Simulation summary

- (0001)-cut slab of B4 (wurtzite, P63mc) GaN with 7 cationic layers and vacuum on both sides, 2×2 lateral cell, 3 adsorbed OH⁻ on the positive polar face and 3 H⁺ on the negative one, 1 Al on Ga sites per 35 Å² in the first cation layer of the positive face: LDA on r²SCAN+rVV10 geometries (remark: the same calculation in r2SCAN+rVV10 missed its lab check) dopant segregation energy referenced to the central layers of the film (negative values favour segregation) -0.573 eV per Al
- free-standing (101) slab of tetragonal (P42/nmc) ZrO2 with 6 cation layers, indexed on a 3.6 × 3.6 × 5.2 Å cell, with 2 H2O taken up on each face, doped with 2 Al for Zr and 1 O vacancy per 45 Å² cell, dopants in the second cation layer: PBEsol on r²SCAN+rVV10 geometries (remark: the same calculation in r2SCAN+rVV10 missed its lab check; includes a lasting rearrangement of the host; the doped film is only metastable with the dopants in the middle) dopant segregation energy referenced to the central layers of the film (negative values favour segregation) -0.369 eV per Al
- isolated slab with 6 metal-atom layers built from bulk antipolar Pbca HfO2 in the (001) orientation, indexing cell: 10.0 × 5.2 × 5.0 Å, surfaces: bare, defects per 52 Å² cell: 2 Al_Hf and 1 V_O, dopant position: outermost cation layer: LDA on r²SCAN+rVV10 geometries (remark: the same calculation in r2SCAN+rVV10 missed its lab check; the doped film is only metastable with the dopants in the middle) dopant segregation energy referenced to the central layers of the film (negative values favour segregation) -1.421 eV per Al